Calculated properties

| formula | method | remark | result |
|---|---|---|---|
| AgGaS$_2$(101) [I-42d] with a CuGaSe$_2$(101) [I-42d] overlayer | r²SCAN+rVV10 with HSE06 band edges | not checked against measurements | valence-band edge of the film above that of the substrate 0.85 eV; conduction-band edge of the film above that of the substrate -0.06 eV |
| Pb(110) [Fm-3m] deposited on GaTe(20-1) [C2/m] | r²SCAN+rVV10 | - | minimum atom–atom distance between film and substrate 3.43 Å; dipole potential step across the interface -0.08 eV |
| Sc$_2$Te$_3$(001) [Fddd] deposited on AlGaAs$_2$(100) [P-4m2] [zincblende (110)] | r²SCAN+rVV10 | - | interfacial work of separation 1.14 J/m^2; minimum atom–atom distance between film and substrate 2.65 Å; dipole potential step across the interface -0.25 eV |
| crystalline Os$_3$Ti on top of amorphous HfO$_2$ | r²SCAN with HSE06 band edges | a learned potential made the glass; doubtful | Schottky barrier height for holes 3.571 eV |
| ScCo in contact with ZnO(000-1) | r²SCAN | - | interfacial energy -3.58 J/m^2 |
| Zr$_2$Si in contact with 4H-SiC(0001) | r²SCAN with HSE06 band edges | this method failed its lab check | Schottky barrier height for electrons 1.45 eV; Schottky barrier height for holes 1.68 eV |
| film of Ag(111) on KMgF$_3$(110) (cubic perovskite structure) | r²SCAN+rVV10 | - | interfacial spacing d 2.39 Å |
| Ca in contact with SiGe(001) | r²SCAN | - | interfacial energy -0.96 J/m^2 |
| film of NiAl(110) on MgF$_2$(101) (rutile structure) | r²SCAN+rVV10 with HSE06 band edges | - | Schottky barrier height for electrons 3.02 eV |
| FePt(101) [P4/mmm] deposited on WSi$_2$(110) [I4/mmm] | r²SCAN+rVV10 | - | interfacial work of separation 3.99 J/m^2; minimum atom–atom distance between film and substrate 2.57 Å; contact potential difference 0.51 eV |
| Ta$_2$O$_5$(100) [C2/c] deposited on Ru(0001) [P6$_3$/mmc] | r²SCAN+rVV10 | this method missed its lab check | clamped-ion relative permittivity of the film in the thickness direction 5.12 |
| AlSb/In0.625Al0.25Ga0.125As0.5625Sb0.4375 on GaSb(001) | HSE06 + spin-orbit coupling | - | conduction-band edge of the second layer above that of the first layer -0.847 eV; valence-band edge of the first layer above that of the second layer -0.032 eV; computed bandgap of the first layer 1.456 eV; computed bandgap of the second layer 0.577 eV |
| Pt$_3$W on top of amorphous SiO$_2$ | r²SCAN | a learned potential made the glass | effective work function (EWF) 4.846 eV; work function of the separated electrode 5.058 eV; unrelaxed work of separation 0.515 J/m^2 |
| Hf3Pd on amorphous HfO2 | r²SCAN | a learned potential made the glass; this method failed a lab check: effective work function on HfO₂ | effective work function (EWF) 3.513 eV |
| film of Sb(0001) on LaGaO$_3$(120) (orthorhombic perovskite structure) | r²SCAN+rVV10 | - | interfacial spacing d 1.98 Å |
| P4/mcc TaTe4(100) on P21/c Ba3As14(001) | r²SCAN+rVV10 with HSE06 band edges | this method failed a lab check: a barrier's change between two metals on one substrate | Schottky barrier height for electrons 0.18 eV; Schottky barrier height for holes 1.58 eV |
| ML SnO/Pt$_3$Sn(111) | r²SCAN+rVV10 | - | unrelaxed work of separation W$_{sep}$ 1.923 J/m^2; height of the monolayer above the substrate surface 2.408 Å; contact work function 5.269 eV; vacuum level with the sheet relative to that without it -1.565 eV |
| CdAs$_2$O$_6$(10-10) [P-31m] with an InSe(0001) [P6$_3$/mmc] overlayer | r²SCAN+rVV10 with HSE06 band edges | - | valence-band edge of the film above that of the substrate 4.11 eV; conduction-band edge of the film above that of the substrate 1.01 eV |
| MoP(10-10) [P-6m2] deposited on MgSe$_2$(100) [Pa-3] | r²SCAN+rVV10 | - | minimum atom–atom distance between film and substrate 2.40 Å; dipole potential step across the interface 0.79 eV |
| film of Pd(001) on Pd-terminated PdCoO$_2$(0001) (delafossite structure) | r²SCAN+rVV10 | - | interfacial work of separation 3.98 J/m^2; metal–substrate work of adhesion W$_a$ (not exceeding 2σ_metal) 3.98 J/m^2; contact angle θ 26 °; interfacial spacing d 2.21 Å |
| Ca$_{0.5}$Sr$_{0.5}$HfO$_3$/KTaO$_3$ heterostructure (substrate: KTaO$_3$(001)) | a dielectric-dependent hybrid + spin-orbit coupling | - | valence-band edge of the first layer above that of the second layer -0.210 eV; computed bandgap of the first layer 6.439 eV; computed bandgap of the second layer 3.775 eV |
| NiAs(10-10) [P6$_3$/mmc] deposited on Ba$_3$MgNb$_2$O$_9$(11-20) [P-3m1] | r²SCAN+rVV10 | - | minimum atom–atom distance between film and substrate 1.87 Å; dipole potential step across the interface 1.68 eV |
| crystalline VC on amorphous ZrO2 with 7 O/nm² between them | r²SCAN | a learned potential made the glass; this method failed its lab check | effective work function (EWF) 4.145 eV |
| NiAl(110) on Zr-ended Zr2SnC(0001) (211 MAX structure) | r²SCAN+rVV10 | - | interfacial work of separation 3.81 J/m^2; metal–substrate work of adhesion W$_a$ (not exceeding 2σ_metal) 3.81 J/m^2; contact angle θ 25 °; interfacial spacing d 2.40 Å |
| amorphous B2O3 on InGaP2 | r²SCAN with hybrid band edges | a learned potential made the glass; this method failed its lab check | electron injection barrier 4.426 eV; hole injection barrier 4.216 eV |
| VPt$_2$ in contact with ZnO(000-1) | r²SCAN | - | interfacial energy 0.65 J/m^2 |
| P63/mmc Ti3AlC2(0001) on I41/amd TiO2(112) | r²SCAN+rVV10 | this method failed a lab check: work of separation | interfacial work of separation 3.00 J/m^2 |
| AlAs(100) [F-43m] deposited on CaGeN$_2$(001) [I-42d] | r²SCAN+rVV10 | - | interfacial work of separation 3.49 J/m^2; minimum atom–atom distance between film and substrate 1.91 Å; dipole potential step across the interface 2.65 eV |
| Al$_{0.625}$In$_{0.375}$As/InP$_{0.625}$As$_{0.375}$ heterostructure (substrate: InP(001)) | HSE06 + spin-orbit coupling | - | conduction-band edge of the second layer above that of the first layer -0.577 eV; valence-band edge of the first layer above that of the second layer -0.078 eV; computed bandgap of the first layer 1.611 eV; computed bandgap of the second layer 0.956 eV |
| MgAu in contact with GaAs(001) | r²SCAN with HSE06 band edges | this method failed its lab check | Schottky barrier height for electrons 0.59 eV; Schottky barrier height for holes 0.63 eV |
| film of Zn(0001) on W$_2$C(111) (ζ-Fe2N structure) | r²SCAN+rVV10 | - | interfacial work of separation 2.46 J/m^2; metal–substrate work of adhesion W$_a$ (not exceeding 2σ_metal) 1.15 J/m^2; contact angle θ 0 °; interfacial spacing d 1.56 Å |
| Tc$_3$Ta on top of amorphous SiO$_2$ | r²SCAN with HSE06 band edges | a learned potential made the glass; doubtful | Schottky barrier height for holes 5.108 eV |